Computed values

crystal; symmetry; theory; result
ZrIr₂In₇; I4/mmm; r²SCAN; energy of formation -0.32 eV per atom
Ba₅Pd₂ (111) surface; C2/c; r²SCAN; surface energy 0.40 J/m²